- ScGe2SbS5 [P3m1]: rev-vdW-DF2 formation energy per atom -0.8 eV atom⁻¹
- Si3Ge2Sn [P3m1]: DFT (r2SCAN) DOS within ~0.4 eV of EF 0.074 states/eV per atom
- In2Ga2P3As [Pmm2]: DFT (PBEsol) lattice constant a 4.034 angstrom, unit-cell parameter b 8.043 angstrom, lattice parameter c 5.731 angstrom
- Ta3CN2 [Amm2]: PET-MAD-S 1.6 (machine-learned potential) formation energy per atom -1.0 eV atom⁻¹
- SnBiSbTe4 [R3m], nanosheet, 2-layer-thick film: DFT (LDA) calculated bandgap 0.0 eV
- MgCdZn2S4 [P3m1]: DFT (PBEsol) lattice constant a 3.912 angstrom, lattice parameter c 12.89 angstrom, density ρ 3.847 g/cm³, mean nearest-neighbour (NN) spacing 2.362 angstrom, shortest interatomic contact 2.315 angstrom
- Zr2GeSiO8 [Cmm2], neutral V_{O} (site 2 of 4), 24-atom supercell, referenced to the pure elements: MACE-MPA-0 (machine-learned potential) formation enthalpy 3.5 eV
- LiRuSn4 [I4/mcm], neutral Li-on-Sn antisite, 24-atom cell: LAK DOS within ~0.4 eV of EF 0.397 states/eV per atom